compound & space group & case & theory & remark & formation energy from the elements [eV per atom] & experimental value \\
\hline
Cr1 Mo1 O5 S1 & Pm, No. 6 & ultrathin sheet, number of layers: 1 & r²SCAN+rVV10 & doubtful & -1.5 & - \\
4H-silicon carbide & - & - & rev-vdW-DF2 & doubtful: it includes the strain energy of another functional's geometry & -0.3 & formation enthalpy = -66.6 kJ/mol, or -0.345 eV/atom (4H) \\